Calculated properties

With r²SCAN+D3(BJ), we obtain for the (101) YB₂C₂ surface (#140) (t_film = 10.6 Å) a γ_surf of 2.01 J m⁻².
Calculations on the (110) surface of TiNbCN (I41md) (9.2 Å film) with PBEsol yield a γ_surf of 3.13 J m⁻².
With PET-OMat-S (machine-learned potential), we obtain for the (112̄0) NiCu₃ surface (#166) (t_film = 6.2 Å) a γ_surf of 1.91 J m⁻².
Calculations on the (010) surface of Cd2ZnSeTe2 (Cmc21) (3.8 Å film) with HSE06 yield a γ_surf of 0.19 J m⁻².